First-principles data

GGA-PBEsol run on B4 magnesium monoxide, O(i)^0, 48-site supercell finished: calculated largest energy gap near the Fermi level = 3.237 eV, calculated energy of the lowest unoccupied state relative to the highest occupied state = 3.237 eV [lab value: undoped MgO (magnesia, Fm-3m): band gap 7.8 eV]
LDA run on molybdenum(IV) selenide, 2D sheet finished: ionisation energy = 5.57 eV
GGA-PBEsol run on Al2Ga2ZnPt [R3m, No. 160] finished: average DOS within approximately ±0.2 eV of the Fermi level = 0.325 states/eV per atom
GGA-PBE run on InZnScO4 [R3m, No. 160], (11-20)-oriented surface, film thickness 6.9 Å finished: ionisation energy = 5.47 eV
r²SCAN run on L12 AuAg3 [Pm-3m], Ga substituting for Au, 1 in 8 finished: energy of substitution = 0.26 eV
rev-vdW-DF2 run on α-argentic fluoride, 2D sheet, layer count 2 finished: cleavage energy = 0.54 J/m^2
r2SCAN+D3(BJ)-ATM run on MoWSe4 [Pmmn, No. 59], 2D sheet, layer count 3 finished: ionisation energy = 5.19 eV
GGA-PBEsol run on Na6LiAgS4 [P-1], neutral Na vacancy (4-fold site), 24-atom cell finished: net spin magnetization integrated over the cell = 1 μB, maximum site-projected spin moment = 0.178 μB
PW91 run on AuPdPtNi [Cm, No. 8] (remark: doubtful: it includes the strain energy of another functional's geometry) finished: formation enthalpy = 0.07 eV/atom
PBE+D3(BJ) run on V2PAsS6 [Cm, No. 8], 2D sheet, 1-layer finished: cleavage energy = 0.39 J/m^2
GGA-PBE run on Zn2HgMgO4 [P3m1, No. 156], (11-20)-oriented surface, film thickness 6.7 Å finished: EA = 4.71 eV
GGA-PBEsol run on Au4Th3 [R-3, No. 148], Au(i)^0, supercell of 28 atoms, under gold-rich conditions finished: ΔEf = 1.01 eV
r²SCAN run on MoSi4C5 [P3m1, No. 156], N(C) (site 5 of 5), x_N = 5% finished: cell length a = 3.083 Å, unit-cell parameter c = 13.13 Å, ⟨dNN⟩ (dopant site, 4-fold coordination) = 1.992 Å, per-atom volume change ΔV/V0 = -0.575 %
HSE06@PBE run on HfSeS [P3m1, No. 156], 2D sheet, layer count 4 (remark: doubtful) finished: EA = 4.70 eV
r²SCAN run on magnesium dicarbide [I4/mmm, No. 139], (001)-oriented surface, film thickness 14.1 Å finished: EA = 4.55 eV
r²SCAN run on Cu2Al3 [P-3m1], In substituting for Cu, 1 in 12 finished: average DOS within approximately ±0.4 eV of the Fermi level = 0.272 states/eV per atom